Calculated properties

HfTaC2 (P3m1), Nb_Hf center (site 1 of 3), substitution level 1/9 by DFT (r2SCAN) (remark: doubtful) -> energy of substitution 0.96 eV
In6GaN2As5 (Cm) by DFT (PBEsol) (remark: doubtful: it relaxed to a cell whose proportions differ from the given one's by over 8%) -> N(E) within ~0.4 eV of E_F 0.119 states/eV per atom
Hf5TiRh4 (P4/mmm), (101) surface, 9.6 Å film by DFT (PBEsol) -> E_surf 2.47 J/m²
Sr2AsCl (R-3m) by PBEsol+D3(BJ) -> formation energy -1.93 eV per atom
CoPtNi3 (I4mm), (110) face, 7.3 Å thick layer by hybrid DFT (HSE06) (remark: doubtful) -> workfunction 4.60 eV
YCo2AlC (Cmcm) by DFT (LDA) -> N(E) within ~0.2 eV of E_F 0.574 states/eV per atom
BeCd3S4 (I-42m), (100) surface, 14.0 Å film by HSEsol (remark: doubtful: it includes the strain energy of another functional's geometry) -> E_surf 1.16 J/m²
Au4Ga3Sn3 (P3m1) by PET-OMAD-S (machine-learned potential) -> Voigt–Reuss–Hill shear modulus 18.00 GPa, VRH Young's modulus 50.32 GPa, C11 101.9 GPa, C12 76.30 GPa, C13 63.03 GPa, C33 134.7 GPa
Hf5In3 (P4/mmm) by DFT (r2SCAN) -> mean atomic volume 21.8 Å³/atom
MgYPt2, (110) film, ~7 Å thick, outermost Mg replaced by Cd by optB86b-vdW -> N(E) within ~0.2 eV of E_F 0.273 states/eV per atom
ScCo2BSi (I4mm) by DFT (PBEsol) -> formation energy -0.74 eV per atom
NaTi5Se8 (C2/m), neutral V_Ti center (site 3 of 3), 28-atom simulation cell by DFT (r2SCAN) -> average outward breathing displacement of the defect's nearest neighbours -0.022 Å, maximum host-atom displacement 0.858 Å